potassium copper vanadium selenide K2CuVSe4 (space group #70), (100)-oriented surface, 5.5 Å thick film by HISS → calculated VBM–CBM gap 1.3 eV
zirconium cobalt silicide Zr3CoSi2 (space group #62), (001)-oriented surface, 10.3 Å thick film by HSE06 → calculated VBM–CBM gap 0.0 eV
TiCuSn4 intermetallic (space group #124) by optPBE-vdW → calculated VBM–CBM gap 0.0 eV
IrSn2 intermetallic, (311)-oriented film, around 8 angstroms thick, outermost tin swapped out for lead by HSE06 → calculated VBM–CBM gap 0.0 eV
titanium molybdenum antimonide Ti2MoSb (space group #123), (110)-oriented surface, 12.0 Å thick film by PBEsol → calculated VBM–CBM gap 0.0 eV
potassium indium hydride KInH (space group #166), (11-20)-oriented surface, 5.1 Å thick film by HSE06 → calculated VBM–CBM gap 0.7 eV
ordered In0.2Ga0.6Al0.2P (space group #44), (100)-oriented surface, 7.8 Å thick film by HSE06 → calculated VBM–CBM gap 1.8 eV
LaIrNi2 intermetallic (space group #160), (11-20)-oriented surface, 8.4 Å thick film by HSE06 → calculated VBM–CBM gap 0.0 eV
NiAu2 intermetallic (space group #12), (001)-oriented surface, 6.7 Å thick film by HSE06 → calculated VBM–CBM gap 0.0 eV
LaPdZn2Si (space group Imm2) by rev-vdW-DF2 → calculated VBM–CBM gap 0.0 eV
YNi2Sb2 (space group P4/nmm) by HSE06 → calculated VBM–CBM gap 0.0 eV
Y3PdAl5 (space group P-62m) by PBEsol → calculated VBM–CBM gap 0.0 eV
Rb5H3Cl2 (space group #12) by HSE06 → calculated VBM–CBM gap 4.1 eV
Ca6ZnAl intermetallic (space group #139), (100)-oriented surface, 13.2 Å thick film by HSEsol → calculated VBM–CBM gap 0.0 eV
Ge2AlTaO6 (space group R3), sheet, 1 layer by rev-vdW-DF2 → calculated VBM–CBM gap 2.9 eV
Ti3Nb3Ge2Si (space group P-62m) by HSE06 → calculated VBM–CBM gap 0.0 eV